Computed values

According to r²SCAN, CuNb4Si (2 1 1) (space group P4/mcc) has a surface energy of 2.38 J m⁻². At the the study of a defect in DD-RSH-CAM (with r2SCAN's lattice and size correction) level, hafnium on the tin site in SnGe2O6 (space group C2/c) shows a donor ionisation energy EC − ED calculated with DD-RSH-CAM of 4.88 eV and a deepest defect level from the nearest band edge (DD-RSH-CAM) of 1.77 eV. According to r²SCAN, MnRu5Ga4 (space group P4/mmm) has a compression modulus of 222 GPa. According to a hydrogen-like model (on r2SCAN+rVV10's band mass), carbon on the antimony site in AlIn7Sb8 (space group F-43m) (remark: a hydrogen-like estimate) has a depth of the deepest C level of 0.03 eV and a C acceptor level above the valence band maximum of 0.03 eV. At the r2SCAN+rVV10 level, Bi8Ni3Y4 (space group P-42m) shows an enthalpy of formation of -0.58 eV per atom. At the r²SCAN level, Sn4In2NiY2 (0 1 0) (space group Cmmm) (remark: on the Y side of (010), nearest to Y) shows a final-state energy for H2O dissociation onto adjacent sites (r2SCAN) of -1.59 eV. According to r2SCAN+rVV10, RbAuSe (space group Cmcm) has a compression modulus of 19 GPa. According to RPBE, Pd4B (2 4 -1) (space group C2/c) has a surface energy of 1.15 J m⁻². At the r²SCAN level, silver in an interstitial position in orthorhombic lutetium tungstate shows an E_bind (single Ag interstitial) of -2.55 eV, a relaxation volume of one Ag interstitial of 2.0 Å3 and a change in total magnetization of the cell upon insertion of one Ag atom of 1 μB. According to HSE06 with spin-orbit coupling, InLuO3 (space group Ibca) has a calculated E_gap of 3.59 eV. According to HSE, KC3O4N3 (space group P21/m) has a calculated minimum direct band gap of 4.38 eV. At the HSE level, CuCaSb (space group P63/mmc) shows a calculated minimum direct band gap of 1.20 eV and a calculated E_gap with SO coupling of 0.10 eV. According to RPBE, Zr4C3N (01-18) (space group R-3m) has a ΔE_ads(CO) at the RPBE level of -1.25 eV. According to r²SCAN, Hf4BN3 (space group R-3m) has a compression modulus of 244 GPa. At the r2SCAN with spin-orbit coupling level, Zn3Sr2As2O2 (space group I4/mmm) shows a valence-band-edge spin splitting calculated with r²SCAN of 0.000 meV, a linear-in-k spin-splitting parameter of the valence band edge from r²SCAN of 0.00 eV Å, a proportion of Rashba-type spin texture at the VB edge calculated with r²SCAN of 0.00 %, a CBM spin splitting (r2SCAN) of 0.000 meV and a linear spin-splitting coefficient at the conduction band minimum (r2SCAN) of 0.00 eV Å. At the RPBE level, indium triphosphide (20-25) (space group R-3m) shows a surface energy of 0.25 J m⁻². At the r2SCAN+rVV10 level, titanium(IV) carbonate (space group P-3) shows a modulus of elasticity in shear of 33 GPa and a Young's modulus E of 79 GPa. At the r²SCAN level, Pt7TiSr2P3 (space group I-4m2) shows a crystal density of 12.26 g/cm3, an energy above the lowest-energy combination of other phases of -2 meV atom⁻¹, a cohesive energy of the solid of 5.49 eV per atom and a total DOS at the Fermi energy of 0.42 per eV per atom. At the RPBE level, Zn2GeS4 (1 0 1) (space group I-42m) shows a H adsorption energy (RPBE) of 0.79 eV. At the r2SCAN, harmonic level, Zr4HfO (space group C2/c) (element: O) shows a lowest zone-center optical phonon frequency from r2SCAN (imaginary modes shown as negative) of 78 cm⁻¹, a r2SCAN wavenumber of the highest optical mode at Γ excluding the non-analytical term of 443 cm⁻¹, a DFT (r2SCAN) frequency of the lowest-lying period-doubling lattice mode (imaginary taken as negative) of 58 cm⁻¹, a largest imaginary phonon frequency (r2SCAN, given as negative, 0 if none) of 0 cm⁻¹, an upper limit of the r2SCAN phonon spectrum of 443 cm⁻¹ and a mean phonon wavenumber at the r²SCAN level of 192 cm⁻¹. According to vdW-DF3-opt2, Sn2CaP2 (space group R-3m) has a net magnetization of 0.00 μB/atom. According to r2SCAN+rVV10, NbBa2O4 (space group I4/mmm) has an elongation of the equilibrium morphology of 1, a Wulff shape flatness of 1.57, a dominant facet family's share of the equilibrium crystal shape (ECS) area of 43 %, a mean surface energy of the equilibrium morphology of 0.879 J m⁻², an energy of formation for a particle 5 nanometres in size of -2.971 eV per atom and an equilibrium morphology sphericity of 0.86. At the r²SCAN level, the (201) surface of TiFeNi6 (space group P4/mmm) (remark: on (201), next to Ni and Ti) shows an Ea(CO2* dissociation, r2SCAN) of 0.50 eV and an ETS(CO2 dissociation, r²SCAN) of -1.06 eV. At the r²SCAN level, MnScSi (space group P-62m) shows a minimum site-exchange energy of two unlike atoms of 1.75 eV. At the r²SCAN level, the (100) surface of ScGaN2 (space group Pna21) shows a surface energy of 1.57 J m⁻². According to a search for surface states (r2SCAN), ZnBa2N2 (space group I4/mmm) has a calculated intrusion of empty surface bands into the bulk gap of 0.00 eV, a calculated extent of occupied surface states into the band gap of 0.18 eV and a calculated energy range of the band gap covered by surface states of 0.18 eV. According to r²SCAN, a neutral oxygen vacancy in zircon lutetium orthovanadate (oxygen chemical potential at its upper limit) has a formation energy of 5.67 eV. At the r²SCAN level, Nb4La6Sr5O24 (1 1 0) (space group I41/a) shows a surface energy of 1.05 J m⁻². At the r2SCANh level, Ga2BiS4 (space group P4/nnc) shows a calculated E_gap of 3.39 eV. According to r²SCAN, the (110) surface of Mn3Ni5 (space group Cmmm) has a surface energy of 2.29 J m⁻². At the HSE level, AgBi2F12 (space group P-1) shows a calculated minimum direct band gap of 2.94 eV. According to r2SCAN, against HSE06's band edges, rhodium on the silicon site in CdMgSi2P4 (space group I-4) has a donor level below the CBM of 1.08 eV, an acceptor level above the VBM of 1.51 eV, an ionisation energy of the defect's deepest level with respect to the closer band edge of 1.04 eV and a defect-related photoluminescence (PL) peak energy of 0.85 eV.